First-principles data

HSEsol predicts that Pb4Sn2S4TeSe (Amm2, #38) (+1% biaxial strain in the (001) plane) has a computed min. direct gap of 1.201 eV.
LDA gives CuCo (P3m1, #156) a density of states N(E) averaged over approximately EF ± 0.2 eV of 0.629 states/eV per atom, a ⟨vF⟩ of 4.166 10⁵ m/s, a spin polarisation of the electronic states near the Fermi level of -44.74 % and a maximum site-projected spin moment of 1.623 μB.
PBEsol gives Ta2W2Mo3 (C2/m, #12) (-1.6% biaxial strain in the (001) plane) a density of states N(E) averaged over approximately EF ± 0.2 eV of 0.458 states/eV per atom, an E_strain of 10.77 meV/atom and an avg. in-plane stress (+ = tension) of -6.442 GPa.
GW (G₀W₀@PBE) predicts that Al2PAs (R3m) (-1.5% uniaxial strain along [0001]) has a computed band-gap energy of 2.05 eV.
PBEsol gives In2GaAlO6 (R3, #146) an orientationally averaged effective hole mass (harmonic average) of 1.869 m0.
MACE-MPA-0 (machine-learned potential) gives SnPbSi2O8 (Pm, #6) a K0 of 191 GPa.
PBEsol gives Ga7AlN8 (P3m1) (+2% biaxial strain in the (0001) plane) a lattice parameter a of 3.236 Å, a unit-cell parameter c of 20.45 Å, a theoretical density of 5.615 g/cc, a ⟨dNN⟩ of 1.951 Å, a min. Al–1NN distance of 1.899 Å and a longest center-to-vertex distance in the Al coordination polyhedron of 1.946 Å.
LDA gives ZnAl2SiO6 (P-3m1, #164) (at 1.5 GPa) an orientationally averaged effective hole mass (harmonic average) of 1.355 m0.
r2SCAN gives BaAl2Si2 (Pnma, #62) (-2.25% biaxial strain in the (001) plane) a density of states N(E) averaged over approximately EF ± 0.4 eV of 0.100 states/eV per atom.
PBE predicts that TaNb3CN3 (Pmm2, #25) (-1% uniaxial strain along [001]) has a computed band-gap energy of 0.00 eV.
PBE+D4 predicts that NaLi2Bi3S6 (C2/m, #12) (+3% biaxial strain in the (010) plane, other dimensions held) has a conduction-band effective mass of 0.25 m0.
PBEsol predicts that Fe13Pt3 (P4/mmm, #123) has a formation enthalpy of -0.02 eV per atom.
PBEsol predicts that Rb2AgSb (Cmcm, #63) (-0.8% biaxial strain in the (100) plane) has a lattice parameter a of 10.95 Å, a lattice constant b of 8.261 Å, a unit-cell parameter c of 6.393 Å, a theoretical density of 4.600 g/cc, a ⟨dNN⟩ of 3.192 Å and a min. Ag–1NN distance of 2.670 Å.
GFN1-xTB (tight binding) gives cubic trisilicon tetranitride a computed band-gap energy of 4.55 eV. Measurements on Si3N4 (Fd-3m) find a band gap of 4.8 eV (c (cubic)).
LDA gives O3-NaCoO2 (R-3m) a computed band-gap energy of 0.75 eV.
PBEsol predicts that fcc scandium(II) hydride (remark: without LO-TO splitting) has a highest Γ-point phonon frequency of 1207 1/cm.